## IrLi2S3 (C2/m)
PBEsol results
mean bond length between the S site and its 4 nearest neighbours: 2.426 Å